4H-silicon carbide, vacancy-assisted diffusion of substitutional boron on carbon sites, path: the lowest for long-range travel within one plane, charge -1 / PBEsol (remark: not checked against measurements) / activation energy for migration: 3.77 eV
cobalt disilicide (CoSi₂) (space group Fm3̄m, #225), Co–Si vacancy pair / RPBE (remark: the same calculation in r2SCAN missed its lab check on diffusion in compounds) / activation energy for migration: 0.95 eV / diffusion activation energy Q, E_f + Em, stoichiometric composition at 300 °C: 3.61 eV
ruthenium aluminide (RuAl) (space group Pm3̄m, #221), Ruᵢ center / RPBE (remark: the same calculation in r2SCAN missed its lab check on diffusion in compounds; uses lower magnetic states in which it wasn't relaxed) / activation energy for migration: 0.09 eV / diffusion activation energy Q, E_f + Em, stoichiometric composition at 300 °C: 5.09 eV
niobium carbide (NbC) (space group Fm3̄m, #225), vacancy-mediated cobalt diffusion, replacing niobium, with a niobium-site vacancy as its partner / r2SCAN (remark: not checked against measurements; a lower path may be missing; activation energies built on it missed their lab check) / migration energy for three-dimensional diffusion: 3.81 eV / maximum saddle-point energy of the dopant-moving jumps, with the lowest dopant–vacancy pair as zero: 1.12 eV
molybdenum (Mo), vacancy-assisted diffusion of substitutional zinc on molybdenum sites, path: the lowest for long-range travel / PBEsol / activation energy for migration: 1.41 eV
copper dialuminide (CuAl₂) (space group I4/mcm, #140), vacancy-mediated tungsten diffusion, replacing aluminum, with an aluminum-site vacancy as its partner / PBEsol on r2SCAN geometries (remark: not checked against measurements; activation energies built on it missed their lab check) / barrier to migration parallel to the (110) plane: 1.20 eV / upper limit on the migration energy for diffusion in all three dimensions: 2.86 eV / maximum saddle-point energy of the dopant-moving jumps, with the lowest dopant–vacancy pair as zero: 1.20 eV
copper (Cu), vacancy-assisted diffusion of substitutional zirconium on copper sites, path: the lowest for long-range travel / PBEsol / activation energy for migration: 0.86 eV
missing calcium atom on the R3̄m CaSi₂(101̄1) surface terminated by a mixed calcium–silicon layer, ideal surface with the energetically preferred termination / RPBE (remark: the same calculation in r2SCAN missed its lab check on pure metals' adatoms; a lower path may exist; uses lower magnetic states in which it wasn't relaxed; this ideal face wouldn't be stable in equilibrium) / migration energy perpendicular to [010]: 2.14 eV / activation energy Q for diffusion transverse to [010], formation plus migration, at exact stoichiometry and 300 °C: 2.45 eV
Si adatom on the mixed Hf/Si-terminated HfSi(001) surface (FeB structure), ideal surface with the energetically preferred termination / r2SCAN (remark: this method missed its lab check on pure metals' adatoms; a lower path may exist; this ideal face wouldn't be stable in equilibrium) / migration energy perpendicular to [010]: 1.93 eV
the Ni vacancy on Al-terminated D513 Ni2Al3(10-10), ideal cut, lowest-energy termination / PBEsol (remark: the same calculation in r2SCAN missed its lab check on pure metals' adatoms; its lowest form is Al vacancy plus Al on Ni's site; a lower path may exist) / diffusion barrier Em along [010]: 2.25 eV / activation energy for diffusion along [010] (formation + migration), stoichiometric crystal at 300 °C: 2.47 eV / transition state energy ETS along [010] with the unreconstructed defect as the energy zero: 2.25 eV / migration energy perpendicular to [010]: 2.43 eV / activation energy Q for diffusion transverse to [010], formation plus migration, at exact stoichiometry and 300 °C: 2.65 eV / relative saddle energy (path ⊥ [010], unreconstructed defect taken as zero): 2.43 eV
diffusion of the Mo vacancy along the coincidence interface of tetragonal MoSi2(110) with β-Si3N4(0001), periodic interface cell with 3:1 surface cells, 29.9° between the lattices, Si₃N₄ strain 3.1% × 2.8% / r2SCAN (remark: this method missed its lab check; an idealized interface) / diffusion barrier along [1̄11]: 3.28 eV / Ea for in-plane migration perpendicular to [1̄11]: 3.28 eV / migration barrier along the easiest direction, referenced to bulk: -2.62 eV / migration barrier in the easiest direction minus the bulk's, plus the segregation energy: -4.76 eV
alpha-quartz silica (space group P3₂21, #154), diffusion of interstitial chromium, path: the lowest for long-range travel along one line, charge 0 / PBEsol (remark: not checked against measurements) / activation energy for migration: 0.84 eV
tantalum carbide (TaC) (space group Fm3̄m, #225), diffusion of interstitial copper / optB86b-vdW on r2SCAN geometries (remark: not checked against measurements) / migration energy for three-dimensional diffusion: 2.36 eV / dissolution energy of Cu at the rate-limiting saddle point (reference: bulk copper): 8.76 eV
θ-TaN (space group P-6m2), Si migration by the vacancy mechanism, path: the lowest for long-range travel within one plane, on Ta's site, paired with a vacancy of Ta / r2SCAN (remark: not checked against measurements) / activation energy for migration: 3.77 eV / volume of migration, defined as +∂Em/∂p: 3.9 Å³ / strain derivative of the migration barrier for biaxial strain in the (001) plane (tensile positive): -173 meV/% / lowest (signed) strain coefficient of the migration energy among orientations, under uniaxial tension along [100]: -95 meV/% / max. dE_m/dε over orientations (uniaxial stress ∥ [100], tensile ε > 0): 6 meV/%
zirconium nitride (ZrN) (space group Fm3̄m, #225), vacancy-mediated copper diffusion, replacing nitrogen, with a nitrogen-site vacancy as its partner / r2SCAN (remark: not checked against measurements; activation energies built on it missed their lab check) / migration energy for three-dimensional diffusion: 3.12 eV / maximum saddle-point energy of the dopant-moving jumps, with the lowest dopant–vacancy pair as zero: 3.01 eV
diffusion of the pair of substitutional Cl and a vacancy on Ni sites along the Σ3 (111)[1-10] symmetric tilt grain boundary in CsCl-type NiAl / r2SCAN (remark: not checked against measurements; a lower path may exist) / diffusion barrier along [11̄0]: 2.63 eV / diffusion barrier along [112̄]: 2.63 eV / migration barrier along the easiest direction, referenced to bulk: -0.40 eV / migration barrier in the easiest direction minus the bulk's, plus the segregation energy: -2.81 eV
aluminum arsenide (AlAs), diffusion of interstitial phosphorus, path: the lowest for long-range travel, charge -1 / HSE06 (remark: not checked against measurements) / activation energy for migration: 1.04 eV / volume of migration, defined as +∂Em/∂p: 0.8 Å³ / biaxial strain sensitivity of the activation energy for migration, (001) plane, tension positive, signed minimum over orientations: -46 meV/% / maximum ∂Em/∂ε_biax over orientations, (001) plane, tensile strain positive: 79 meV/% / lowest (signed) strain coefficient of the migration energy among orientations, under uniaxial tension along [110]: -59 meV/% / max. dE_m/dε over orientations (uniaxial stress ∥ [110], tensile ε > 0): 88 meV/%
Ti₂AlN (space group P6₃/mmc, #194), vacancy-mediated ruthenium diffusion, replacing aluminum, with an aluminum-site vacancy as its partner / r2SCAN (remark: not checked against measurements; activation energies built on it missed their lab check) / barrier to migration parallel to the (001) plane: 0.91 eV / maximum saddle-point energy of the dopant-moving jumps, with the lowest dopant–vacancy pair as zero: 0.91 eV
titanium trialuminide (TiAl₃) (space group I4/mmm, #139), vacancy-mediated hafnium diffusion, replacing aluminum, with an aluminum-site vacancy as its partner / RPBE on r2SCAN geometries (remark: not checked against measurements; an upper bound; activation energies built on it missed their lab check) / barrier to migration parallel to the (001) plane: 1.58 eV / upper limit on the migration energy for diffusion in all three dimensions: 2.13 eV / maximum saddle-point energy of the dopant-moving jumps, with the lowest dopant–vacancy pair as zero: 0.79 eV
baddeleyite (zirconia), vacancy-assisted diffusion of substitutional nitrogen on oxygen sites, path: the lowest for long-range travel within one plane, charge +1 / r2SCAN (remark: not checked against measurements) / activation energy for migration: 2.11 eV
gallium arsenide (GaAs), diffusion of interstitial titanium, path: the lowest for long-range travel, charge +1 / r2SCAN / activation energy for migration: 1.53 eV
nickel monosilicide (NiSi) (space group Pnma, #62), diffusion of interstitial gallium, lattice constants ordered as b < a < c / RPBE on r2SCAN geometries (remark: not checked against measurements) / diffusion barrier along [010]: 1.23 eV / barrier to migration parallel to the (100) plane: 1.58 eV / migration energy for three-dimensional diffusion: 1.70 eV / dissolution energy of Ga at the rate-limiting saddle point (reference: bulk gallium): 3.84 eV
cubic boron nitride, diffusion of interstitial ruthenium, path: the lowest for long-range travel, charge +2 / PBEsol (remark: not checked against measurements) / activation energy for migration: 3.41 eV / volume of migration, defined as +∂Em/∂p: -1.6 Å³ / biaxial strain sensitivity of the activation energy for migration, (001) plane, tension positive, signed minimum over orientations: -44 meV/% / maximum ∂Em/∂ε_biax over orientations, (001) plane, tensile strain positive: 122 meV/% / lowest (signed) strain coefficient of the migration energy among orientations, under uniaxial tension along [110]: -66 meV/% / max. dE_m/dε over orientations (uniaxial stress ∥ [110], tensile ε > 0): 101 meV/%
the Ta vacancy on Si/Ta-terminated CuAl2-type Ta2Si(101), ideal cut, lowest-energy termination / RPBE (remark: the same calculation in r2SCAN missed its lab check on pure metals' adatoms; a lower path may exist; uses lower magnetic states in which it wasn't relaxed; this ideal face wouldn't be stable in equilibrium) / migration energy perpendicular to [1̄1̄1]: 3.18 eV